Computed values

hydroxylated β-Ga2O3(010), with 5.8 terminal OH and 5.8 bridging OH per nm², surface Ga atom (bonded to 4 O, and to N of the adsorbate; 1.9 Å below the adsorbate-free surface's top heavy atom) beside the adsorbed product of the step O-Sn(NMe2)3* + H2O → O-Sn(NMe2)2(OH)* + HNMe2 (earlier: Sn(NMe2)4 binds at O-H and loses NMe2 as HNMe2), coverage 0.73 per nm²
functional: HSE06 ΔSCF on r2SCAN+rVV10 geometries
remark: its lab check passed, but had no case like this; the product may have lower forms
core-level Ga 2p3/2 binding-energy shift (relative to the substrate's own line): 0.05 eV

bare GaAs(110), surface Ga atom (bonded to 2 As, and to O of the adsorbate; 0.5 Å below the adsorbate-free surface's top heavy atom) beside reacted H2O2 (split into H2O (on Ga) and O (on As and Ga)), coverage 0.74 per nm²
functional: r2SCAN ΔSCF on r2SCAN+rVV10 geometries
remark: its lab check passed, but had no case like this; other products may be lower
core-level Ga 2p3/2 binding-energy shift (relative to the substrate's own line): 0.49 eV
initial-state part of the Ga 2p3/2 shift (relative to the substrate's own line): 0.05 eV
final-state (screening) part of the Ga 2p3/2 shift (relative to the substrate's own line): 0.44 eV

bare GaN(10-10), surface Ga atom (bonded to 3 N, and to Cl of the adsorbate; level with the adsorbate-free surface's top heavy atom) beside reacted HCl (split into Cl (on Ga) and H (on N)), coverage 1.01 per nm²
functional: r2SCAN ΔSCF on r2SCAN+rVV10 geometries
remark: its lab check passed, but had no case like this; other products may be lower
core-level Ga 2p3/2 binding-energy shift (relative to the substrate's own line): 0.58 eV
initial-state part of the Ga 2p3/2 shift (relative to the substrate's own line): 0.30 eV
final-state (screening) part of the Ga 2p3/2 shift (relative to the substrate's own line): 0.28 eV